Computed values

Crystal & System & Method & TS Ru–O distance (reacting, shortest of 3) [Å] & Reacting Ru-O distance at the transition state, longest of 3 [Å] & d(Ru–Ru) of the reacting atoms at the TS [Å] \\
\hline
Ru (0001), bare & reaction Ru(acac)3 → Ru(acac)2* + acac* (Ru(acac)3 = tris(acetylacetonato)ruthenium) at a full inhibitor layer of bis(dimethylamino)dimethylsilane (bound by SiMe2(NMe2)2 → SiC6H17N2* + ½ H2; 1.9 per nm²), less one molecule per cell,, 1.57 nm² cell & r2SCAN+rVV10 & 2.73 & 3.27 & 2.76 \\